Simulation summary

crystal	system	method	remark	calculated smallest valence-to-conduction band gap at the same k-point [eV]
orthorhombic YbH$_2$	(110) surface plane, 5.9-Å-thick slab	HSE06	4f levels left out	3.716